Calculations on MgTiPd2Ga2 (space group P-3m1) with r2SCAN yield an EFG V_zz (Ga) of 12.1 ×10²¹ V/m², a Ga quadrupolar asymmetry parameter η_Q of 0.00, an absolute value of eQV_zz/h at the gallium nucleus of 50.2 MHz and a highest nuclear quadrupole resonance frequency of gallium of 25.1 MHz.
Calculations on Sr2Al2Ge2P (space group C2/m) with r2SCAN yield an EFG V_zz (Sr) of 6.32 ×10²¹ V/m², a Sr quadrupolar asymmetry parameter η_Q of 0.10, an absolute value of eQV_zz/h at the strontium nucleus of 46.6 MHz, a highest nuclear quadrupole resonance frequency of strontium of 7.76 MHz, an EFG V_zz (Al) of -0.45 ×10²¹ V/m² and an Al quadrupolar asymmetry parameter η_Q of 0.85.
With r2SCAN+rVV10, we obtain for C6H16I2N2Pt (space group C2/c) an EFG V_zz (N) of -4.23 ×10²¹ V/m², a N quadrupolar asymmetry parameter η_Q of 0.12, an absolute value of eQV_zz/h at the nitrogen nucleus of 2.09 MHz, a highest nuclear quadrupole resonance frequency of nitrogen of 1.63 MHz, an EFG V_zz (I) of 60.3 ×10²¹ V/m² and an I quadrupolar asymmetry parameter η_Q of 0.20.
With r2SCAN, we obtain for LaAu5Zn (space group I-4m2) an EFG V_zz (La) of -2.63 ×10²¹ V/m², a La quadrupolar asymmetry parameter η_Q of 0.00, an absolute value of eQV_zz/h at the lanthanum nucleus of 13.1 MHz, a highest nuclear quadrupole resonance frequency of lanthanum of 2.81 MHz, an EFG V_zz (Zn) of -3.21 ×10²¹ V/m² and a Zn quadrupolar asymmetry parameter η_Q of 0.00.
With r2SCAN, we obtain for Hf2NbFe5B2 (space group P4/mbm) an EFG V_zz (Hf) of 7.03 ×10²¹ V/m², a Hf quadrupolar asymmetry parameter η_Q of 0.54, an absolute value of eQV_zz/h at the hafnium nucleus of 573 MHz, a highest nuclear quadrupole resonance frequency of hafnium of 119 MHz, an EFG V_zz (Nb) of -1.27 ×10²¹ V/m² and a Nb quadrupolar asymmetry parameter η_Q of 0.00.
Calculations on YTiIr2Ga (space group I-4m2) with r2SCAN yield an EFG V_zz (Ga) of 1.37 ×10²¹ V/m², a Ga quadrupolar asymmetry parameter η_Q of 0.00, an absolute value of eQV_zz/h at the gallium nucleus of 5.67 MHz and a highest nuclear quadrupole resonance frequency of gallium of 2.84 MHz.
Calculations on V5Mo4Re (space group P4/mmm) with r2SCAN yield an EFG V_zz (Re) of -4.21 ×10²¹ V/m², a Re quadrupolar asymmetry parameter η_Q of 0.00, an absolute value of eQV_zz/h at the rhenium nucleus of 198 MHz and a highest nuclear quadrupole resonance frequency of rhenium of 59.3 MHz.
Calculations on ThCo2GeC (space group Cmcm) with r2SCAN yield an EFG V_zz (C) of -2.40 ×10²¹ V/m² and a C quadrupolar asymmetry parameter η_Q of 0.36.
Calculations on Sc3Fe4Ge2Si2 (space group Immm) with r2SCAN yield an EFG V_zz (Fe) of -5.08 ×10²¹ V/m², a Fe quadrupolar asymmetry parameter η_Q of 0.23, an EFG V_zz (Ge) of 9.70 ×10²¹ V/m², a Ge quadrupolar asymmetry parameter η_Q of 0.25, an absolute value of eQV_zz/h at the germanium nucleus of 46.0 MHz and a highest nuclear quadrupole resonance frequency of germanium of 7.62 MHz.
Calculations on UMnGa5 (space group P4/mmm) with r2SCAN yield an EFG V_zz (Mn) of -0.90 ×10²¹ V/m², a Mn quadrupolar asymmetry parameter η_Q of 0.00, an absolute value of eQV_zz/h at the manganese nucleus of 7.20 MHz and a highest nuclear quadrupole resonance frequency of manganese of 2.16 MHz.
With r2SCAN+U, we obtain for cubic sodium tungsten bronze (NaWO3) an EFG V_zz (Na) of 0.06 ×10²¹ V/m², a Na quadrupolar asymmetry parameter η_Q of 0.00, an absolute value of eQV_zz/h at the sodium nucleus of 0.162 MHz, a highest nuclear quadrupole resonance frequency of sodium of 0.081 MHz, an EFG V_zz (O) of 3.15 ×10²¹ V/m² and an O quadrupolar asymmetry parameter η_Q of 0.01.
Calculations on PdAl3 (space group P21/m) with r2SCAN yield an EFG V_zz (Pd) of -4.85 ×10²¹ V/m², a Pd quadrupolar asymmetry parameter η_Q of 0.61, an absolute value of eQV_zz/h at the palladium nucleus of 77.5 MHz and a highest nuclear quadrupole resonance frequency of palladium of 21.9 MHz.
Calculations on BaAl4 (space group I4/mmm) with r2SCAN yield an EFG V_zz (Ba) of 3.08 ×10²¹ V/m², a Ba quadrupolar asymmetry parameter η_Q of 0.00, an absolute value of eQV_zz/h at the barium nucleus of 17.5 MHz and a highest nuclear quadrupole resonance frequency of barium of 8.77 MHz.
Calculations on Na10Mn2O9 (space group P-1) with r2SCAN+U yield an EFG V_zz (Mn) of -6.09 ×10²¹ V/m², a Mn quadrupolar asymmetry parameter η_Q of 0.62, an absolute value of eQV_zz/h at the manganese nucleus of 48.6 MHz and a highest nuclear quadrupole resonance frequency of manganese of 13.7 MHz.
With r2SCAN, we obtain for Ca3SiO5 (tricalcium silicate) (space group P6_3mc) an EFG V_zz (Ca) of -3.09 ×10²¹ V/m², a Ca quadrupolar asymmetry parameter η_Q of 0.56, an absolute value of eQV_zz/h at the calcium nucleus of 3.05 MHz, a highest nuclear quadrupole resonance frequency of calcium of 0.631 MHz, an EFG V_zz (Si) of 0.49 ×10²¹ V/m² and a Si quadrupolar asymmetry parameter η_Q of 0.00.
With r2SCAN+U, we obtain for CrTiWO6 (space group P4_2nm) an EFG V_zz (Cr) of -2.03 ×10²¹ V/m², a Cr quadrupolar asymmetry parameter η_Q of 0.79, an absolute value of eQV_zz/h at the chromium nucleus of 7.35 MHz, a highest nuclear quadrupole resonance frequency of chromium of 4.04 MHz, an EFG V_zz (Ti) of 2.40 ×10²¹ V/m² and a Ti quadrupolar asymmetry parameter η_Q of 0.54.